Computed values

Compound	Space group	Method	Formation energy per atom [eV atom⁻¹]
Ag2CdSnTe2Se2	No. 5	r2SCAN+rVV10	-0.30
Co2AlSi2	No. 164	DFT (r2SCAN)	-0.45
pyrochlore Tb2Zr2O7	-	hybrid DFT (HSE06)	-3.63
Y2Co3Ru3B4	P6/mmm	DFT (r2SCAN)	-0.41
Mg8Hg8Zn16TeSe31	No. 8	HSEsol	-0.84
Hf4ZrC4	C2/m	DFT (r2SCAN)	-1.00
Mg2GeO4 (magnesium orthogermanate)	No. 139	DFT (r2SCAN)	-2.14
PrNiIn4	Cmcm	r2SCAN+rVV10	-0.48